First-principles data

At the r²SCAN level, C_i near the interface of nitrided SiO₂ with polar-face 4H-SiC (1.8 Å into the amorphous SiO2 from interface 1, the Si face, (0001), of 4H-SiC against nitrided SiO2, bonded to 1 C + 1 H at charge +2, bonded to 1 C + 2 Si at charge -2) (remark: one site in one model; a metastable level in HSE06; the defect moves or rebonds away from this site; the same calculation in HSE06 missed its lab check) shows a thermodynamic charge-state transition energy (+1/0) measured from the valence band top of 4H-SiC of 0.05 eV.